[r2SCAN meta-GGA] Al2PrZn2 (space group I4/mmm, #139): unscreened plasma frequency = 4.9 eV, root mean square electron velocity on the Fermi surface = 0.79 ×10⁶ m/s, ω_log = 17 meV, root-mean-square phonon energy ħω_2 weighted by electron–phonon coupling = 21 meV, Eliashberg function moment 2∫ω α²F(ω) dω = 120 meV², λ-weighted median phonon energy = 15 meV